- amorphous InGaZnO4, Ga atom (bonded to 5 O; 3.65 Å from the defect) at an O vacancy (charge +2; the missing O was bonded to 1 In, 2 Ga and 1 Zn; nearest metals Ga at 2.3 Å, In at 2.4 Å, Ga at 2.5 Å, Ga at 2.8 Å and Zn at 2.9 Å): HSE06 on r2SCAN geometries (remark: such values missed their lab check; a learned potential made the glass) ⁷¹Ga quadrupole coupling C_Q (eQV_zz/h) -15.8 MHz